PBE run on InGaAl6P6As2 [Cm] (remark: doubtful: it includes the strain energy of another functional's geometry) finished: energy of mixing from GaAl3P3As and InAl3P3As in the R3m structure = -0.679 meV/atom